formula, symmetry, case, functional, remark, isotropic HFCC of ²⁹Si [MHz], anisotropic part b of the silicon-29 hyperfine interaction (where A∥ = a + 2b) [MHz]
diamond cubic Si, Fd-3m, "In on Si's site next to interstitial O, charge 0, spin 1/2, about Cs symmetry, nucleus: Si with 4 Si at 2.35 to 2.36 Å, 5.82 Å from the atom with the most spin", r²SCAN on HSE06 geometries, the isotropic part lacks core polarization, -18.9, -5.04